Within HSE, CoW2Ta2 (I4/mmm, no. 139) (remark: not the ground state) is found to have a ΔE_f of -0.18 eV/atom.
Within LDA, Zn2Sn2Bi3As (C2) is found to have a ΔE_f of 0.05 eV/atom.
Within r²SCAN, PtGeS2Se (C2/m) (remark: doubtful: it includes the strain energy of another functional's geometry) is found to have a ΔE_f of -0.44 eV/atom.
Within GGA-PBEsol, HfTaVSi6 (P2) is found to have a ΔE_f of -0.57 eV/atom.
Within GGA-PBEsol, AlInTe3 (Cc, no. 9) is found to have a ΔE_f of -0.32 eV/atom.
Within SevenNet-l3i5 (machine-learned potential), SnNb8 (Fmmm, no. 69) is found to have a ΔE_f of 0.00 eV/atom.
ordered ZnSe0.4Te0.6 (R3m, no. 160) was studied in optB88-vdW, where its ΔE_f equals -0.54 eV/atom.
AlCa3N (Pm-3m, no. 221) was studied in LDA, where its ΔE_f equals -0.66 eV/atom.
AlIn2N2P (P3m1, no. 156) was studied in GGA-PBEsol, where its ΔE_f equals -0.22 eV/atom.
Within PET-MAD-S 1.6 (machine-learned potential), Hf3N (R-3c, no. 167) is found to have a ΔE_f of -1.07 eV/atom.
AlGaAgCuO4 (I-4, no. 82) was studied in r²SCAN, where its ΔE_f equals -1.69 eV/atom.
In4AlSb3P2 (Cm) was studied in HSE (remark: doubtful: it includes the strain energy of another functional's geometry), where its ΔE_f equals -0.26 eV/atom.
Mg3BaTe4 (P63/mmc, no. 194) was studied in optB88-vdW, where its ΔE_f equals -0.97 eV/atom.
Within r2SCAN+rVV10+SOC, CdPb3Te4 (Pmmm, no. 47) is found to have a ΔE_f of -0.39 eV/atom.
GaAl3Y4O12 (P-1, no. 2) was studied in HSE, where its ΔE_f equals -3.32 eV/atom.
GaInSc2N4 (P4mm, no. 99) was studied in r²SCAN, where its ΔE_f equals -1.09 eV/atom.
Within HSE, Mg2AlSn (I4/mmm) is found to have a ΔE_f of -0.04 eV/atom.
Within PET-MAD-S 1.6 (machine-learned potential), InAgYCa (F-43m, no. 216) is found to have a ΔE_f of -0.47 eV/atom.
Within HSE06+D3(BJ), ordered W0.25Mo0.75S2 (P-6m2, no. 187) is found to have a ΔE_f of -1.06 eV/atom.
Cd3LuY2 (P-3m1, no. 164) was studied in r²SCAN, where its ΔE_f equals -0.40 eV/atom.
Within r2SCAN+rVV10, Ni4CdSb (C2/m) is found to have a ΔE_f of 0.06 eV/atom.
GaCu4Sc (Cmmm, no. 65) was studied in PET-OMAD-S (machine-learned potential), where its ΔE_f equals -0.27 eV/atom.
Within BEEF-vdW, Ga5Pd (P-62m, no. 189) is found to have a ΔE_f of -0.14 eV/atom.
Within GGA-PBEsol, Ga6PdNd (P4/mmm, no. 123) is found to have a ΔE_f of -0.52 eV/atom.
CdMgSSe (Pmn21) was studied in optB88-vdW (remark: doubtful: it includes the strain energy of another functional's geometry), where its ΔE_f equals -1.07 eV/atom.
LiNbO3-type ZnGeO3 (R3c) was studied in r2SCAN+D3(BJ)-ATM, where its ΔE_f equals -1.72 eV/atom.
Al4Te4BrClI2 (P1, no. 1) was studied in r2SCAN+D3(BJ), where its ΔE_f equals -0.88 eV/atom.
VZrHf2N2 (Pm, no. 6) was studied in r²SCAN, where its ΔE_f equals -1.22 eV/atom.
AgCu3YMg (R3m, no. 160) was studied in PET-OMAD-S (machine-learned potential), where its ΔE_f equals -0.21 eV/atom.
Within rVV10, WPtS3Te (P3m1) is found to have a ΔE_f of -0.31 eV/atom.
SnCd2SiAs4 (I-4, no. 82) was studied in r²SCAN (remark: doubtful: two programs disagree under PBEsol), where its ΔE_f equals -0.20 eV/atom.
Within HSE, SnZn2Se2S2 (C2, no. 5) is found to have a ΔE_f of -0.68 eV/atom.